Within PBEsol, TaRh₂Al (#123) (-2% strain applied along the [110] axis) is found to have a calculated Eg of 0.00 eV.